Within HISS, an unbroken Hf-O bond near the interface between amorphous HfO2 and a single MoS2 layer (1.6 Å into the amorphous HfO2 from interface 1, total charge 0, reaction: Hf-O + H2 → Hf-H + H-O) (remark: one path at one site in one model; not checked against measurements) is found to have a ΔE_IS vs. neutral site + H2(g) of 0.69 eV, a transition-state energy relative to the isolated neutral site and gas-phase H2 of 1.28 eV and an energy of the reaction-path end point relative to the neutral site and H2 at infinite separation of 0.95 eV.